Calculations on W substituting for Hf in HfNi2ZnAl4 (I4/mmm) (1 in 4) with DFT (r2SCAN) yield a near-Fermi-level density of states (DOS, window half-width ≈ 0.4 eV) of 0.309 states/eV per atom.

Calculations on a (0 0 1)-oriented surface of RuYO3 (Pnma) (film 10.2 angstroms in thickness) with DFT (r2SCAN) yield an average nearest-neighbor distance of 2.059 Å, a slab thickness d between the centres of the outermost atoms of 9.253 Å and a minimum distance between any two atoms of 1.938 Å.

With DFT (PBEsol), we obtain for a slab cut parallel to the (010) plane of SnIn2Au3 (about 8 Å thick, orientation given in the ordered crystal's axes, with bismuth in place of the outermost indium) a workfunction of 4.1 eV.

Calculations on a neutral Ti interstitial in CuTi2O5 (C2/c) (32-atom cell) with DFT (PBEsol) yield a theoretical widest band gap in the vicinity of the Fermi level of 0.238 eV and a theoretical highest occupied to lowest unoccupied eigenvalue gap of 0.238 eV.